According to r²SCAN+rVV10, thallium tetrathiophosphate in No. 217 has a formation enthalpy of -0.46 eV atom⁻¹.

At the DFT (PBE) level, TiRh<sub>2</sub> in No. 181 shows a formation enthalpy of -0.52 eV atom⁻¹.